Calculations on rutile-type CoF2 with DFT-LDA yield a theoretical electronic band gap of 0.00 eV. With DFT-LDA, we obtain for Ba1 Ca1 Mg4 Sb4 in Cmme (2/2 superlattice) a theoretical electronic band gap of 0.31 eV. With HSE12, we obtain for Ca1 Ga4 La1 in F-43m a V/N of 21.3 Å³/atom. With r2SCAN meta-GGA, we obtain for L12 TiPd3 in Pm-3m an average DOS within approximately ±0.4 eV of the Fermi level of 0.816 states/eV per atom. Experimentally, Si (cubic, Fd-3m) has a band gap of 1.11 eV. With HSEsol, we obtain for Si in P4_32_12 a theoretical electronic band gap of 1.64 eV. Calculations on Cd1 Hg1 Mg4 S2 Se1 Te3 in Cm (1/1 superlattice) with GLLB-SC (remark: doubtful: the cells may differ in a second way, such as a distortion that only some of them made, so their differences needn't come from the stated change) yield a theoretical electronic band gap of 1.67 eV. Calculations on Be1 Cu2 Se4 Si1 in Amm2 with PET-MAD-S 1.6 (machine-learned potential) yield a compression modulus of 69 GPa. Calculations on Ag1 Pd1 Rh1 Zr1 in Pmmm with WC yield a reflectivity R(λ = 589 nm) of 63.76 %, a refractive index n (λ = 589 nm) of 5.751, an absorption index k at 589 nm of 4.231, a refractive index n (λ = 193 nm) of 1.185 and an absorption index k at 193 nm of 2.030. Calculations on Mg4 Pd3 Pt3 Ta2 in P4/mmm (1/1 superlattice) with HSE06 hybrid DFT yield an E_f of -0.78 eV per atom. Calculations on Au1 Ni1 Sn4 in P4/mmm with DFT (PBEsol) yield an E_f of -0.18 eV per atom. Calculations on Ni1 Sc1 Zn1 in Imma with MACE-MPA-0 (machine-learned potential) yield an elastic Debye temperature θ_D of 350.3 K. Calculations on Se1 Te3 Zn4 in R3m with r2SCAN meta-GGA yield a direction-averaged hole mass m_h (harmonic mean) of 0.246 m_e and a median of the optical transition energies of 5.082 eV. With DFT (PBEsol), we obtain for Co1 Ir2 Ni1 Sc4 in R-3m (1/1 superlattice) an average DOS within approximately ±0.4 eV of the Fermi level of 0.518 states/eV per atom, an isotropic shear modulus μ (Hill approximation) of 51.21 GPa, an E_VRH of 138.2 GPa, a VRH Poisson's ratio of 0.349, a longitudinal wave speed c_L in a polycrystal of 4.945 km s⁻¹ and a v_t (polycrystal) of 2.379 km s⁻¹. As measured, Fe1 La1 O3 (Pnma) has an ordered moment of 4.6 μB (for Fe). With vdW-DF2, we obtain for Fe1 La1 O3 in Pm-3m an average DOS within approximately ±0.4 eV of the Fermi level of 0.593 states/eV per atom, a spin polarisation in the vicinity of the Fermi level of -67.83 % and a largest on-site spin moment of 2.123 μ_B. Calculations on Sr2Y2Ag2SeSTe4 in Amm2 with MACE-MPA-0 (machine-learned potential) yield a compression modulus of 37 GPa. Calculations on Ag2SnAsP in P2/m (1 + 1 superlattice) with DFT (PBEsol) yield a theoretical electronic band gap of 0.00 eV. With HSE06 hybrid DFT, we obtain for Co1 Fe2 Ir7 Ni2 in Cmmm (1/1 superlattice) an average DOS within approximately ±0.4 eV of the Fermi level of 0.547 states/eV per atom, a spin polarisation in the vicinity of the Fermi level of 15.26 % and a largest on-site spin moment of 3.522 μ_B. With SOGGA11, we obtain for H1 La1 O1 in F-43m an E_f of -1.88 eV per atom. With MACE-MPA-0 (machine-learned potential), we obtain for Co1 Fe1 Mn10 in Cmmm (1/1 superlattice) a V/N of 11.0 Å³/atom. With r2SCAN meta-GGA, we obtain for Y2Hf4C3N3 in P2/m (1 + 1 superlattice) a calculated density of 10.36 g/cm3, an average nearest-neighbor distance ⟨d_NN⟩ of 2.303 angstrom, a cell parameter a of 5.721 angstrom, a lattice parameter b of 3.308 angstrom, a c-axis lattice parameter of 8.215 angstrom and a conventional unit-cell parameter β of 90.10 degrees. Calculations on LaZrMn4 in Pmma (2 + 2 superlattice) with DFT (PBEsol) yield an average DOS within approximately ±0.4 eV of the Fermi level of 1.309 states/eV per atom, a spin polarisation in the vicinity of the Fermi level of 6.11 %, a largest on-site spin moment of 2.191 μ_B, a magnetocrystalline anisotropy per atom (positive favours an easy axis over an easy plane) of -0.031 meV/atom, a volumetric magnetocrystalline anisotropy K_mc (positive for easy axis, negative for easy plane) of -0.332 MJ/m³ and a m_L (most magnetic element) of -0.008 μ_B. With DFT (PBEsol), we obtain for Al1 Cd1 Ga1 Ti1 in Pmmm (1/1 superlattice) an E_f of -0.27 eV per atom. With DFT-LDA, we obtain for Y2SiGe in Amm2 (1 + 1 superlattice) an average DOS within approximately ±0.4 eV of the Fermi level of 0.540 states/eV per atom. Calculations on Ge1 Mn1 Mo1 Ta1 in F-43m with DFT (PBEsol) yield an average DOS within approximately ±0.4 eV of the Fermi level of 0.798 states/eV per atom, a spin polarisation in the vicinity of the Fermi level of -39.88 % and a largest on-site spin moment of 1.541 μ_B.